Simulation summary

aqueous conversion of [Ca(HO2)(H2O)6]⁺ (distorted dodecahedral, singlet, ligand bound by 1 O and 1 OH, protonated at coordinated O) to [Ca(HO2)(H2O)5]⁺ (pentagonal bipyramidal, singlet, ligand bound by 1 O and 1 OH, protonated at coordinated O), balanced by liquid water; ligand, in any protonation state: peroxide
functional: PBE0-D3(BJ)/SMD//B3LYP-D4 with no outer waters
remark: not checked against measurements
standard Gibbs energy change at 25 °C: -9.4 kJ/mol

OH- and NH-terminated β-Si3N4(0001) (6.0 OH/nm², 6.0 NH/nm²), reaction O-H* + Ru(EtCp)(dmpd) → O-Ru(dmpd)* + EtCpH (Ru(EtCp)(dmpd) = (2,4-dimethylpentadienyl)(ethylcyclopentadienyl)ruthenium), slab cell with a surface area of 1.50 nm²
functional: HSE06-D3(BJ)//r²SCAN+rVV10
remark: r2SCAN+rVV10 missed its lab check on barriers; the slab has a lower form
activation barrier (from the adsorbed state): 1.89 eV
transition-state energy (relative to the separated reactants): 0.84 eV

the gas-phase dissociative electron attachment e⁻ + SiI(OMe) → SiI⁻ + OCH3
functional: r²SCAN-D4//ωB97X-D3(BJ)
remark: not checked against measurements
thermochemical threshold energy at 0 K: 2.78 eV

gas-phase dissociative electron attachment e⁻ + Bi(vinyl)2 → Bi(vinyl) + C2H3⁻
functional: ωB97M-V//ωB97X-D3(BJ)
remark: not checked against measurements
thermochemical threshold energy at 0 K: 1.52 eV

polar o-HfO2 with 6.25% of the cations replaced by Al and 1.56% of the O sites left vacant as compensation, stress-free, Hf30Al2O63 SQS supercell, one configuration
functional: r²SCAN
remark: not checked against measurements
mean optical permittivity: 4.60

SiH3(NiPr2) adsorbate on a bare m-HfO2(-111) slab, coverage 0.76 per nm², reacted: split into SiC6H16N (on O) and H (on Hf), 1 Si-H bond opened
functional: r²SCAN+rVV10
remark: not checked against measurements; other products may be lower
reactive adsorption energy from the gas (negative if exothermic): -1.86 eV

α-Al2O3 (R-3c), Fe on Al's site, in its lowest form at each charge
functional: HSE06
remark: the supercell may bias an open shell's anisotropy; not checked against measurements
lowest principal value of the elastic dipole (positive if it expands the crystal) (charge -1, Fermi level at the valence band top): 4.7 eV
middle principal value of the elastic dipole (positive if it expands the crystal) (charge -1, Fermi level at the valence band top): 14.0 eV
highest principal value of the elastic dipole (positive if it expands the crystal) (charge -1, Fermi level at the valence band top): 15.2 eV

anti-CdI2-type CTa2
functional: rev-vdW-DF2
remark: not checked against measurements
formation energy: -0.64 eV per atom
observed: formation enthalpy = -210 kJ/mol, or -0.72 eV/atom (298.15 K)

Ge(110) with adsorbed H covering the rest of the surface, band of the antisymmetric Ge-H stretch of GeH3 bonded to Ge (2 modes per cell) at the reacting site after the step GeH4(g) → GeH3* + H* (at two bonded surface atoms (bare Ge and bare Ge)), A_cell = 1.4 nm²
functional: rev-vdW-DF2
remark: not checked against measurements; the product may have lower forms
infrared intensity (per cell, field normal to the surface): 0.8 km/mol

antipolar orthorhombic ZrO2 (Pbca) with 3.12% of the cations replaced by Gd and 1.56% of the anions by F, stress-free, Zr31GdO63F SQS supercell, one configuration
functional: LDA
remark: not checked against measurements
energy relative to the polar Pca21 phase: -11.9 meV per formula unit

Cu(111) without adsorbates, one impact of a neutral 15 eV Ar atom, incident along the normal, on a line that passes 0.71 Å from Cu at the top and 1.90 Å from Cu at the top, slab at 0 K
functional: r²SCAN molecular dynamics
remark: one trajectory, not a mean
kinetic energy of the atoms that stay (at the run's end, after 205 fs): 5.46 eV
gain in potential energy (at the run's end, after 205 fs): 3.73 eV
energy carried off by the damping that stands for the surrounding solid (at the run's end, after 205 fs): 1.91 eV

quartz (O2Si) (P3_221), Pd atom occupying a Si lattice site, total magnetic moment 0 μB for q = -2 and 1 μB for q = -3
functional: HISS
remark: a lower electronic state was found; an unsure charge correction; one vibration describes it poorly; a lower state was found; such values missed their lab check
Huang Rhys factor (charge -2, from the geometry of charge -3): 82
effective phonon energy (charge -2, along the -2/-3 configuration coordinate): 19 meV
Huang Rhys factor (charge -3, from the geometry of charge -2): 86
effective phonon energy (charge -3, along the -2/-3 configuration coordinate): 18 meV
emission width at 0 K (hole capture at charge -3): 0.53 eV